First-principles data

Within r2SCANh, haydeeite (Cu3Mg(OH)6Cl2) is found to have a formation enthalpy of -1.25 eV/atom.